At the r2SCAN ΔSCF on r2SCAN+rVV10 geometries level, a surface Ni atom (bonded to 5 Si, and to I and Ti of the adsorbate; level with the adsorbate-free surface's top heavy atom) beside intact adsorbed TiI4 on bare (010) surface of NiSi (space group Pnma, b < a and b < c) (coverage 0.89 × 10¹⁴ cm⁻²) (remark: its lab check passed, but had no case like this; the thin slab distorts; the surface is metastable, as it has a lower form; partly dissociated, with a bond stretched by over 18%; at best metastable, as a reacted form is lower) shows a Ni 2p3/2 BE shift from the substrate signal of -1.03 eV, a ΔBE_initial(Ni 2p3/2) vs. substrate peak of -0.83 eV and a Ni 2p3/2 core-level shift from the substrate line (final-state part only) of -0.20 eV.